compound & symmetry & case & functional & remark & result & experiment \\
\hline
CdZn$_{5}$S$_{3}$O$_{3}$ & P3m1, No. 156 & - & r²SCAN & - & Θ$_{D}$ (elastic) 315.0 K & - \\
C & R$\bar{3}$m, No. 166 & - & HSEsol & - & computed band gap E$_{g}$ 0.00 eV & C (phase not stated): band gap = 5.48 eV (0 K, indirect) \\
TiCu intermetallic & - & film with its surfaces parallel to the (001) planes, ca. 12 Å thick, outermost titanium exchanged for zirconium & GGA-PBE & - & magnetization M 0.15 μ_B/atom & - \\
ZrSnS$_{2}$Se$_{2}$ & Pm, No. 6 & 2D form, 1-layer-thick film & optB86b-vdW & doubtful: it includes the strain energy of another functional's geometry & ΔH$_{f}$ -0.85 eV per atom & - \\
IrNi$_{2}$CuPtAl$_{5}$ & Cm, No. 8 & - & r²SCAN & - & near-Fermi-level density of states (DOS, window half-width ≈ 0.4 eV) 0.330 states/eV per atom & - \\
1T-CrTe$_{2}$ & - & 2D form, 1-layer-thick film & r²SCAN+rVV10 & - & near-Fermi-level density of states (DOS, window half-width ≈ 0.2 eV) 0.405 states/eV per atom; electron spin polarization in an energy window around E$_{F}$ 48.74 %; largest local spin magnetic moment μ$_{spin}$ 2.931 μB & - \\
TiGeSi & C2/c, No. 15 & - & SevenNet-l3i5 (machine-learned potential) & - & ΔH$_{f}$ -0.50 eV per atom & - \\
MnP-type PdGe & Pnma, No. 62 & - & LAK & doubtful: it includes the strain energy of another functional's geometry & ΔH$_{f}$ -0.26 eV per atom & - \\
Al3In9S14 & Pm & - & PET-OMat-S (machine-learned potential) & doubtful: the cell and its end members may not have kept one structure & alloy formation enthalpy from the P21/m parent compounds In$_{6}$S$_{7}$ and Al$_{6}$S$_{7}$ 8.976 meV atom⁻¹ & - \\
ferroelectric LiTaO3 & R3c & (11-20) surface, 10.3 Å film & GGA-PBEsol & - & valence band maximum below the vacuum level 6.84 eV & - \\
strontium magnesium hafnium oxide (SrMgHf$_{2}$O$_{6}$) & I$\bar{4}$2m, No. 121 & - & HSE06@PBE & - & computed band gap E$_{g}$ 5.37 eV & - \\
ordered GaTe$_{0.25}$Se$_{0.75}$ & P3m1, No. 156 & - & PBE+D2 & doubtful: it includes the strain energy of another functional's geometry & ΔH$_{f}$ -0.49 eV per atom & - \\
ordered Sc$_{0.75}$Al$_{0.125}$In$_{0.125}$N & Cm, No. 8 & - & r²SCAN & doubtful: it includes the strain energy of another functional's geometry & alloy formation enthalpy from the C2/m parent compounds Sc$_{3}$InN$_{4}$ and Sc$_{3}$AlN$_{4}$ 0.038 meV atom⁻¹ & - \\
Mg2CdHg3S6 & Cm & - & GGA-PBEsol & - & ΔH$_{f}$ -0.68 eV per atom & - \\
Sn2SeS & P4/mmm & - & WC & - & highest Γ-point phonon frequency of the simulation cell 104.5 cm-1 & - \\
ordered AgAl$_{0.5}$Ga$_{0.5}$OSe & Pm, No. 6 & - & DFT-LDA & - & near-Fermi-level density of states (DOS, window half-width ≈ 0.4 eV) 0.238 states/eV per atom & - \\
ordered Ge$_{0.5}$Si$_{0.5}$O$_{2}$ & P2$_{1}$, No. 4 & neutral vacant Si site (VSi), 24-atom simulation cell & HSE06@PBE & - & computed HOMO-LUMO energy gap ΔE$_{HL}$ 2.445 eV; total magnetization of the cell 4 μB; largest local spin magnetic moment μ$_{spin}$ 0.592 μB & - \\
B1 HfC & - & - & r²SCAN & - & lattice constant a 4.641 Å & a = 4.641 Å \\
ZrNCl & R$\bar{3}$m, No. 166 & 2D form, 1-layer-thick film & r²SCAN+rVV10 & - & electron effective mass 0.54 m_e & - \\
ordered Si$_{0.5}$Ge$_{0.5}$ & Pm, No. 6 & In incorporated on the Si sublattice (InSi) (next to 4 Ge), sublattice concentration 1/16 & GGA-PBE & - & substitutional energy 0.75 eV & - \\
Ge$_{2}$PBr & Pmn2$_{1}$, No. 31 & - & rev-vdW-DF2 & - & ΔH$_{f}$ -0.29 eV per atom & - \\
GeBiSbTe4 & R3m, no. 160 & ultrathin sheet, 1L & optB88-vdW & doubtful: it includes the strain energy of another functional's geometry & ΔH$_{f}$ -0.08 eV per atom & - \\
ordered PbHf$_{0.5}$Zr$_{0.5}$O$_{3}$ & R3m, No. 160 & - & SevenNet-0 (machine-learned potential) & - & volume per atom 15.0 Å³ per atom & - \\
1T-TiSe$_{2}$ & - & 2D form, 1-layer-thick film & rev-vdW-DF2 & - & mean nearest-neighbour distance 2.554 Å; thickness between the outermost atoms 3.103 Å; lattice constant a 3.513 Å & - \\